DFT results

At the r²SCAN+rVV10 level, Pca2₁ HfO2 with Y on 6.25% and Ta on 6.25% of the cation sites (zero external stress, one Hf28Y2Ta2O64 SQS supercell, one domain, index 1 for the long axis and 3 for the polar axis, pointing along P relative to fluorite) (remark: not checked against measurements) shows a piezoelectric coefficient e33 of -1.43 C m⁻², a piezoelectric coefficient e31 of -1.63 C m⁻², a piezoelectric coefficient e32 of -1.46 C m⁻², a piezoelectric coefficient e15 of -0.23 C m⁻² and a piezoelectric coefficient e24 of 0.67 C m⁻².
According to r²SCAN+rVV10, wurtzite-type AlN with calcium substituted on 16.7% and zirconium on 16.7% of the cation sites ((0001) thin film under +2% biaxial strain, one quasirandom Al32Ca8Zr8N48 supercell, monodomain state) (remark: not checked against measurements) has a piezoelectric coefficient e33 of 2.26 C m⁻², a piezoelectric coefficient e31 of -0.55 C m⁻², a piezoelectric coefficient e15 of -0.18 C m⁻² and a piezoelectric modulus e31,f of a laterally clamped film of -1.88 C m⁻².
According to r²SCAN+rVV10, w-Al0.75Sc0.25N:Ga with Ga at 16.7% of cation sites ((0001) thin film under -3% biaxial strain, one quasirandom Al28Sc12Ga8N48 supercell, monodomain state) (remark: not checked against measurements) has a piezoelectric coefficient e33 of 1.20 C m⁻², a piezoelectric coefficient e31 of -0.77 C m⁻², a piezoelectric coefficient e15 of -0.51 C m⁻² and a piezoelectric modulus e31,f of a laterally clamped film of -1.25 C m⁻².
According to LDA, polar orthorhombic (Pca21) HfO2 with Gd on 12.5% of the cation sites and compensating vacancies on 3.12% of the O sites ((111) layer strained biaxially by +2%, random alloy modelled by a single Hf28Gd4O62 SQS, no domain walls, long axis as 1 and polarization direction as 3, fluorite taken as the nonpolar reference) (remark: not checked against measurements; the polar phase is strongly distorted; functionals disagree widely) has a piezoelectric coefficient e33 of -0.49 C m⁻².
According to PBEsol, Zr-doped o-HfO2 (Pca2₁) at 50% of the cation sites, with the dopants layered in successive adjacent cation planes perpendicular to b (at zero stress, Hf16Zr16O64 supercell without domain walls, tensor axes: 1 long axis, 3 along P (P = 0 in fluorite)) (remark: not checked against measurements) has a piezoelectric coefficient e33 of -1.45 C m⁻², a piezoelectric coefficient e31 of -1.54 C m⁻², a piezoelectric coefficient e32 of -1.58 C m⁻², a piezoelectric coefficient e15 of -0.24 C m⁻² and a piezoelectric coefficient e24 of 0.73 C m⁻².
At the HSE06 level, wurtzite ZnO with Li on 16.7% of the cation sites and In on 16.7% of the cation sites (stress-free, one quasi-random Zn32Li8In8O48 cell, single domain) (remark: not checked against measurements) shows a piezoelectric coefficient e33 of 1.56 C m⁻², a piezoelectric coefficient e31 of -0.82 C m⁻², a piezoelectric coefficient e15 of -0.44 C m⁻² and a piezoelectric modulus e31,f of a laterally clamped film of -1.80 C m⁻².
At the LDA level, wurtzite Al0.67Sc0.33N with C on 2.08% of the anion sites and O on 2.08% of the anion sites (stress-free, one quasi-random Al32Sc16CN46O cell, single domain) (remark: not checked against measurements) shows a piezoelectric coefficient e33 of 2.87 C m⁻², a piezoelectric coefficient e31 of -0.82 C m⁻², a piezoelectric coefficient e15 of -0.26 C m⁻² and a piezoelectric modulus e31,f of a laterally clamped film of -2.95 C m⁻².
According to r²SCAN+rVV10, wurtzite ZnO with 6.25% uncompensated vacancies on the oxygen sublattice (Zn48O45 supercell, zero stress, monodomain) (remark: not checked against measurements) has a piezoelectric coefficient e33 of 1.20 C m⁻², a piezoelectric coefficient e31 of -0.55 C m⁻², a piezoelectric coefficient e15 of -0.43 C m⁻² and a piezoelectric modulus e31,f of a laterally clamped film of -1.14 C m⁻².
According to r²SCAN+rVV10, w-GaN:In with In at 33.3% of cation sites ((0001) thin film under -1% biaxial strain, one quasirandom Ga32In16N48 supercell, monodomain state) (remark: not checked against measurements) has a piezoelectric coefficient e33 of 0.85 C m⁻², a piezoelectric coefficient e31 of -0.60 C m⁻², a piezoelectric coefficient e15 of -0.42 C m⁻² and a piezoelectric modulus e31,f of a laterally clamped film of -0.86 C m⁻².
At the r²SCAN level, w-AlN:B with B at 4.17% of cation sites ((0001) thin film under 0% biaxial strain, one quasirandom Al46B2N48 supercell, monodomain state) (remark: not checked against measurements) shows a piezoelectric coefficient e33 of 1.42 C m⁻², a piezoelectric coefficient e31 of -0.55 C m⁻², a piezoelectric coefficient e15 of -0.26 C m⁻² and a piezoelectric modulus e31,f of a laterally clamped film of -0.94 C m⁻².
At the r²SCAN level, polar orthorhombic (Pca21) Hf0.5Zr0.5O2 with Yb on 12.5% of the cation sites and compensating vacancies on 3.12% of the O sites (zero external stress, one Hf14Zr14Yb4O62 SQS supercell, one domain, index 1 for the long axis and 3 for the polar axis, pointing along P relative to fluorite) (remark: not checked against measurements; functionals disagree widely) shows a piezoelectric coefficient e33 of -0.49 C m⁻².
At the LDA level, wurtzite AlN ((0001) film at -3% biaxial strain, single domain) (remark: not checked against measurements) shows a piezoelectric coefficient e33 of 1.14 C m⁻², a piezoelectric coefficient e31 of -0.83 C m⁻², a piezoelectric coefficient e15 of -0.58 C m⁻² and a piezoelectric modulus e31,f of a laterally clamped film of -1.12 C m⁻².
According to r²SCAN+rVV10, w-AlN:Sc with Sc at 8.33% of cation sites ((0001) thin film under -1% biaxial strain, one quasirandom Al44Sc4N48 supercell, monodomain state) (remark: not checked against measurements) has a piezoelectric coefficient e33 of 1.52 C m⁻², a piezoelectric coefficient e31 of -0.69 C m⁻², a piezoelectric coefficient e15 of -0.37 C m⁻² and a piezoelectric modulus e31,f of a laterally clamped film of -1.20 C m⁻².
At the HSE06 level, polar orthorhombic (Pca21) ZrO2 with Pb on 6.25% of the cation sites and compensating vacancies on 3.12% of the O sites (stress-free, one quasi-random Zr30Pb2O62 cell, single domain, axis 1 the long one and 3 along the polarization as counted from fluorite) (remark: not checked against measurements) shows a piezoelectric coefficient e33 of -1.18 C m⁻², a piezoelectric coefficient e31 of -1.96 C m⁻², a piezoelectric coefficient e32 of -1.93 C m⁻², a piezoelectric coefficient e15 of -0.33 C m⁻² and a piezoelectric coefficient e24 of 0.58 C m⁻².
According to r²SCAN, w-GaN:Gd with Gd at 16.7% of cation sites (no applied stress, one SQS realization with cell contents Ga40Gd8N48, uniformly poled (one domain)) (remark: not checked against measurements) has a piezoelectric coefficient e33 of 1.14 C m⁻², a piezoelectric coefficient e31 of -0.52 C m⁻², a piezoelectric coefficient e15 of -0.32 C m⁻² and a piezoelectric modulus e31,f of a laterally clamped film of -0.96 C m⁻².
At the LDA level, polar orthorhombic (Pca21) Hf0.5Zr0.5O2 with Sc on 6.25% of the cation sites and compensating vacancies on 1.56% of the O sites ((001) layer strained biaxially by +3%, random alloy modelled by a single Hf15Zr15Sc2O63 SQS, no domain walls, long axis as 1 and polarization direction as 3, fluorite taken as the nonpolar reference) (remark: not checked against measurements) shows a piezoelectric coefficient e33 of -2.28 C m⁻², a piezoelectric coefficient e31 of -2.72 C m⁻², a piezoelectric coefficient e32 of -1.86 C m⁻², a piezoelectric coefficient e15 of -0.56 C m⁻² and a piezoelectric coefficient e24 of 0.46 C m⁻².
At the PBEsol level, La-doped, O-deficient Pca2_1 Hf0.5Zr0.5O2 with La on 6.25% of cation sites and O vacancies on 1.56% (charge-compensating) plus 3.12% (uncompensated) of the O sites (zero external stress, one Hf15Zr15La2O61 SQS supercell, one domain, index 1 for the long axis and 3 for the polar axis, pointing along P relative to fluorite) (remark: not checked against measurements; the gap is narrow, which makes responses unsure) shows a piezoelectric coefficient e33 of -1.62 C m⁻², a piezoelectric coefficient e31 of -1.31 C m⁻², a piezoelectric coefficient e32 of -1.56 C m⁻², a piezoelectric coefficient e15 of -0.27 C m⁻² and a piezoelectric coefficient e24 of 0.60 C m⁻².
At the PBEsol level, polar orthorhombic (Pca21) HfO2 with Gd on 6.25% of the cation sites and compensating vacancies on 1.56% of the O sites ((001) layer strained biaxially by -1%, random alloy modelled by a single Hf30Gd2O63 SQS, no domain walls, long axis as 1 and polarization direction as 3, fluorite taken as the nonpolar reference) (remark: not checked against measurements) shows a piezoelectric coefficient e33 of -1.07 C m⁻², a piezoelectric coefficient e31 of -0.98 C m⁻², a piezoelectric coefficient e32 of -1.37 C m⁻², a piezoelectric coefficient e15 of -0.08 C m⁻² and a piezoelectric coefficient e24 of 0.72 C m⁻².
According to r²SCAN+rVV10, O-deficient orthorhombic Pca2_1 ZrO2 with uncompensated vacancies on 1.56% of the O sites ((111) film, biaxial misfit strain -2%, Zr32O63 computational cell, one domain, axis 1 longest, P defined relative to fluorite and pointing along axis 3) (remark: not checked against measurements) has a piezoelectric coefficient e33 of -2.44 C m⁻², a piezoelectric coefficient e31 of -1.24 C m⁻², a piezoelectric coefficient e32 of -2.06 C m⁻², a piezoelectric coefficient e15 of -0.14 C m⁻² and a piezoelectric coefficient e24 of 0.74 C m⁻².
According to HSE06, polar orthorhombic (Pca21) ZrO2 with Lu on 18.8% of the cation sites and compensating vacancies on 4.69% of the O sites (zero external stress, one Zr26Lu6O61 SQS supercell, one domain, index 1 for the long axis and 3 for the polar axis, pointing along P relative to fluorite) (remark: not checked against measurements; the polar phase is strongly distorted; functionals disagree widely) has a piezoelectric coefficient e33 of 0.38 C m⁻².
At the LDA level, the polar o-phase of Hf0.5Zr0.5O2 (Pca2₁) ((111) layer strained biaxially by -2%, random alloy modelled by a single Hf16Zr16O64 SQS, no domain walls, long axis as 1 and polarization direction as 3, fluorite taken as the nonpolar reference) (remark: not checked against measurements) shows a piezoelectric coefficient e33 of -2.11 C m⁻², a piezoelectric coefficient e31 of -0.99 C m⁻², a piezoelectric coefficient e32 of -1.66 C m⁻², a piezoelectric coefficient e15 of -0.11 C m⁻² and a piezoelectric coefficient e24 of 0.78 C m⁻².
At the HSE06 level, wurtzite AlN co-doped with Mg on 4.17% of cation sites and O on 4.17% of anion sites (no applied stress, one SQS realization with cell contents Al46Mg2N46O2, uniformly poled (one domain)) (remark: not checked against measurements) shows a piezoelectric coefficient e33 of 1.57 C m⁻², a piezoelectric coefficient e31 of -0.61 C m⁻², a piezoelectric coefficient e15 of -0.33 C m⁻² and a piezoelectric modulus e31,f of a laterally clamped film of -1.09 C m⁻².
According to LDA, the polar o-phase of HfO2 (Pca2₁) ((001) layer strained biaxially by +1%, no domain walls, long axis as 1 and polarization direction as 3, fluorite taken as the nonpolar reference) (remark: not checked against measurements) has a piezoelectric coefficient e33 of -1.74 C m⁻², a piezoelectric coefficient e31 of -1.66 C m⁻², a piezoelectric coefficient e32 of -1.42 C m⁻², a piezoelectric coefficient e15 of -0.28 C m⁻² and a piezoelectric coefficient e24 of 0.64 C m⁻².
According to PBEsol, polar orthorhombic (Pca21) HfO2 with Ca on 3.12% of the cation sites and compensating vacancies on 1.56% of the O sites ((111) layer strained biaxially by -2%, random alloy modelled by a single Hf31CaO63 SQS, no domain walls, long axis as 1 and polarization direction as 3, fluorite taken as the nonpolar reference) (remark: not checked against measurements) has a piezoelectric coefficient e33 of -1.59 C m⁻², a piezoelectric coefficient e31 of -1.01 C m⁻², a piezoelectric coefficient e32 of -1.49 C m⁻², a piezoelectric coefficient e15 of -0.11 C m⁻² and a piezoelectric coefficient e24 of 0.67 C m⁻².